Calculated properties

At the revTPSS level, As2HgO6 (#162) shows a formation enthalpy of -1.03 eV/atom. According to RPBE, C15 HfW2 (Fd-3m) has a formation enthalpy of -0.17 eV/atom. According to PBEsol, ScIn3N4 (P3m1) has a formation enthalpy of -0.47 eV/atom. According to PET-OMAD-S (machine-learned potential), Bi2CaPb2 (#164) has a formation enthalpy of -0.24 eV/atom.